Computed values

Q: What does r²SCAN+rVV10 give for amorphous In75Sn15Ga10 oxide (remark: a learned potential made the glass)?
A: The Cahill minimum lattice thermal conductivity at 300 K is 0.91 W/m-K, the high-T Cahill-Watson-Pohl minimum thermal conductivity is 1.0 W/m-K, the longitudinal sound velocity is 5.01 km/s and the transverse speed of sound is 2.55 km/s.

Q: What does r²SCAN+rVV10 give for amorphous C₉₅H₅ (density 3.389 g/cm³) (remark: a learned potential made the glass; the glass is under strong stress)?
A: The Cahill minimum lattice thermal conductivity at 300 K is 1.8 W/m-K, the high-T Cahill-Watson-Pohl minimum thermal conductivity is 6.8 W/m-K, the longitudinal sound velocity is 17.0 km/s and the transverse speed of sound is 10.8 km/s.